DFT results

Calculations on the Hf(Al)-Mg(Al) complex in alpha-aluminium oxide (charge -1, spin 1/2, about C3 symmetry, nucleus: O with 3 Al at 1.83 to 1.96 Å and 1 Hf at 2.05 Å, 2.05 Å from the atom with the most spin, mean of 3 alike) with HSE yield a principal component of A(¹⁷O) with the smallest absolute value of 4.71 MHz, a ¹⁷O principal hyperfine coupling constant (middle by magnitude) of 4.79 MHz, a ¹⁷O principal hyperfine coupling constant (largest in magnitude) of -5.06 MHz and a core correction A1c to the ¹⁷O Fermi-contact hyperfine coupling of 1.48 MHz.
Calculations on Ge on Zr's site next to Si on Zr's site in monoclinic ZrO2 [P21/c] (charge -1, spin 1/2, about C1 symmetry, nucleus: O with 1 Ge at 1.87 Å and 2 Zr at 2.09 to 2.13 Å, 1.87 Å from the atom with the most spin) with HSE (remark: this charge is never the stable one) yield a principal component of A(¹⁷O) with the smallest absolute value of -8.86 MHz, a ¹⁷O principal hyperfine coupling constant (middle by magnitude) of -9.13 MHz, a ¹⁷O principal hyperfine coupling constant (largest in magnitude) of -38.3 MHz and a core correction A1c to the ¹⁷O Fermi-contact hyperfine coupling of 7.67 MHz.